First-principles data

pyridine adsorbed on amorphous SiO2 with 4.1 OH per nm², coverage 0.69 per nm², intact; r²SCAN+rVV10 (remark: this method missed its lab check; one small patch, and a learned potential made the glass; the surface is metastable, as it has a lower form); ΔE_ads (negative means binding) -1.17 eV
Si(100)-(2×1) surface with every surface dimer terminated by one H per atom, etch step (*Si)2(*SiH)Si(OH) + H2O(g) + H2O(g) → (*Si)(*SiH)Si(OH)2 + *SiH + H2O(g) (H2O breaking the Si-Si back bond, with a second H2O as the proton's relay), 1.18 nm² cell; rev-vdW-DF2//r²SCAN+rVV10 (remark: not checked against measurements); ΔE_co-ads of the two molecules prior to reaction (negative means binding) -0.87 eV; E_rxn, isolated reactants to isolated products -0.28 eV; reaction energy from the separated reactants to the separated products, at the best site found -0.33 eV; final-state energy before desorption, relative to the separated reactants -0.64 eV; product desorption energy 0.36 eV
aqueous half-reaction [Co(C2H8N2)(H2O)4]³⁺ + e⁻ ⇌ [Co(C2H8N2)(H2O)4]²⁺, ligand, in any protonation state: ethylenediamine; ωB97M-V/C-PCM//B3LYP-D4 with no outer waters and a literature proton hydration energy (remark: the same calculation in ωB97M-V/SMD missed its lab check); standard reduction potential vs. SHE 2.45 V
gaseous NbF2, name: niobium difluoride; binary-encounter-Bethe (BEB) theory on Hartree-Fock orbitals with an ωB97M-V threshold (remark: not checked against measurements; Hartree-Fock's electronic state may differ from DFT's); electron-impact TICS at 10 eV 0.256 Å²; electron-impact TICS at 12 eV 0.623 Å²; electron-impact TICS at 15 eV 1.18 Å²; electron-impact TICS at 20 eV 2.21 Å²; electron-impact TICS at 30 eV 4.00 Å²; electron-impact TICS at 50 eV 5.57 Å²
second transition state in the aqueous cleavage of the Si-N bond of Si(NH2)-NH at a corner of the cage Si4(NH)6, whose other corners bear H (a cluster model of silicon nitride) by acid hydrolysis with H3O⁺, 3 further explicit waters, etchant at 1 mol/L, associative path; at this point: Si-N breaks; ωB97M-V/SMD//B3LYP-D4; Si-N Wiberg bond order (bond to the leaving group) 0.25; IAO atomic charge at the Si centre 1.73 e; IAO charge on the leaving N -0.97 e
Ru(0001), with a quarter layer of O in hcp hollows (2×2), Hf atom (bonded to 4 F, and to O of the surface) of intact adsorbed HfF4, coverage 0.99 per nm²; r²SCAN+rVV10; minimum Hf–F bond length 1.89 Å; longest Hf–F bond length 2.03 Å; bond length between adsorbate Hf and surface O 2.17 Å; height above the topmost non-hydrogen atom of the adsorbate-free surface 1.6 Å
a-InGaZnO4, Ga atom (bonded to 5 O; 3.64 Å from the defect) at interstitial H (charge -1; as H on metal; nearest metals In at 1.7 Å, Ga at 2.4 Å, In at 2.6 Å, In at 3.1 Å and In at 3.2 Å); r²SCAN (remark: not checked against measurements; a learned potential made the glass; usually not the lowest form at this charge; without the cell's charged background, about 0.2 eV higher per unit of positive charge; with the core hole its sign may differ); initial-state gallium 1s core-electron binding energy minus its mean value in the film without defects 0.04 eV; initial-state Ga 1s core-level binding energy shift relative to the same atom in the defect-free structure -0.08 eV
aqueous cleavage of the Si-O bond of Si(OH)2-O in the ring Si(OH)2O(SiH2O)4 (a cluster model of SiO2) by H3PO4, 3 further explicit waters, etchant at 1 mol/L, associative path; ωB97M-V/SMD//B3LYP-D4 (remark: this method missed its lab check; in ωB97M-V/SMD it lies below a neighboring minimum, so is no barrier from that side); free energy of the Si–O bond-forming transition state TS1 relative to the isolated reactants at 25 °C 48.4 kJ/mol